Simulation summary

Calculations on SbPS4 (P3m1) with SCAN (remark: doubtful: it includes the strain energy of another functional's geometry) yield an enthalpy of formation of 0.03 eV atom⁻¹.